H_O defect, a single H in place of O, in a-SnO2, site average by DD-PBE0 (remark: a learned potential made the glass; not checked against measurements; some of its traps are shallow in r2SCAN, and may ionise in a larger cell; at some sites another trap is over 1 eV lower) → (+1/-1) thermodynamic transition level below the conduction band edge -0.56 eV, E_c − E(+1/-1), both charge states taken after any downhill hop -1.03 eV
an O vacancy holding one H in amorphous In-Ga-Mg oxide (In:Ga:Mg = 1:1:1), mean over sites by HISS (remark: a learned potential made the glass; not checked against measurements; some of its traps are shallow in r2SCAN, and may ionise in a larger cell) → (+1/-1) thermodynamic transition level below the conduction band edge -0.01 eV, E_c − E(+1/-1), both charge states taken after any downhill hop -0.11 eV
Cl on N's site beside Cl on N's site in free-standing monolayer h-BN by r2SCAN+rVV10 (remark: the conduction band edge is a weakly bound state; such values missed their lab check) → (+1/0) thermodynamic transition level below the conduction band edge 5.69 eV
molecular O2 at an interstitial site in a-In-Zn-O (In:Zn atomic ratio 1:2), at a site beside a void where it rests at charge 0 as a triplet O2 molecule, with O bonded to Zn at 2.25 Å, Zn at 2.41 Å, and O bonded to no metal by DFT (r2SCAN) (remark: a learned potential made the glass; not checked against measurements, and a related check on crystals missed; one site in one model; includes a lasting rearrangement of the glass) → (-1/-2) thermodynamic transition level below the conduction band edge 0.23 eV
O interstitial in an amorphous In-Zn mixed oxide (In:Zn = 5:1 by moles of metal), where at net charge 0 the defect is a peroxide dumbbell, its two O ends bound to In at 2.19/2.20/2.64 Å and 2.13/2.29 Å respectively by DFT (r2SCAN) (remark: a learned potential made the glass; not checked against measurements, and a related check on crystals missed; a single hole may be bound too weakly; one site in one model; includes a lasting rearrangement of the glass; a lower form of another sort isn't counted) → (0/-1) thermodynamic transition level below the conduction band edge 0.16 eV, (0/-1) thermodynamic transition level above the valence band edge 0.78 eV
H interstitial in an amorphous In-Ga mixed oxide (In:Ga = 1:2 by moles of metal), realization no. 7 of the 180-atom cell by DFT (r2SCAN) (remark: a learned potential made the glass; not checked against measurements; the RPA puts such levels lower in energy) → (+1/-1) charge transition level below the conduction band minimum, between the most stable site of each charge state -0.76 eV
O_i in a-InGaZnO4, where the defect of charge 0 is a peroxide species, first O coordinated to Ga at 1.88 Å and Zn at 2.07 Å, second to Zn at 2.00 and 2.22 Å by DFT (r2SCAN) (remark: a learned potential made the glass; not checked against measurements, and a related check on crystals missed; the RPA puts such levels lower in energy; one site in one model; includes a lasting rearrangement of the glass) → (0/-2) thermodynamic transition level below the conduction band edge 1.01 eV
oxygen vacancy in amorphous mixed In–Zn oxide, metal ratio In:Zn = 2:1, site average by HISS (remark: a learned potential made the glass; not checked against measurements; some of its traps are shallow in r2SCAN, and may ionise in a larger cell; leaves out sites that trap nothing; at some sites another trap is over 1 eV lower) → (+2/0) thermodynamic transition level below the conduction band edge -0.28 eV, E_c − E(+2/0), both charge states taken after any downhill hop -0.43 eV
interstitial H atom in amorphous InGaSnZnO of composition In:Ga:Sn:Zn = 2:1:1:2, site average by HISS (remark: a learned potential made the glass; not checked against measurements; some of its traps are shallow in r2SCAN, and may ionise in a larger cell) → (+1/-1) thermodynamic transition level below the conduction band edge -0.53 eV, E_c − E(+1/-1), both charge states taken after any downhill hop -0.54 eV
an O vacancy in amorphous Sn-Zn oxide (Sn:Zn = 1:1), mean over 3 sites with 1 Sn + 2 Zn around the O site by hybrid DFT (HSE06) (remark: a learned potential made the glass; not checked against measurements; the RPA puts such levels lower in energy; some of its traps are shallow in r2SCAN, and may ionise in a larger cell) → (+2/0) thermodynamic transition level below the conduction band edge -0.11 eV, E_c − E(+2/0), both charge states taken after any downhill hop -0.22 eV, +2/0 transition level below the conduction band, with both charges kept at one site -0.08 eV
O interstitial in an amorphous Ga-Zn mixed oxide (Ga:Zn = 5:1 by moles of metal), at a site where it rests at charge 0 as a peroxide ion, with O bonded to Ga at 1.90 Å, Ga at 2.23 Å, Zn at 2.36 Å, and O bonded to Ga at 1.96 Å, Ga at 2.08 Å by HISS (remark: a learned potential made the glass; not checked against measurements, and a related check on crystals missed; a single hole may be bound too weakly; one site in one model; a lower form exists) → (-1/-2) thermodynamic transition level below the conduction band edge 2.69 eV, (-1/-2) thermodynamic transition level above the valence band edge 1.94 eV
interstitial H in amorphous In-Ga-Sn oxide (In:Ga:Sn = 4:1:1), 155-atom sample no. 6 by hybrid DFT (HSE06) (remark: a learned potential made the glass; not checked against measurements; the RPA puts such levels lower in energy) → charge transition level ε(+1/-1) below the CBM using the lowest-energy site of each charge state (-1 state restricted to the hydride) -1.42 eV, (+1/-1) charge transition level below the conduction band minimum, between the most stable site of each charge state -0.80 eV